Calculated properties

When the Si–Nb0.7Ga0.3O2.2 interface is calculated with r2SCAN with hybrid band edges (remark: a learned potential made the glass; this method failed its lab check), the conduction band step from the semiconductor to the insulator is 0.532 eV and the valence band step from the insulator to the semiconductor is 4.018 eV.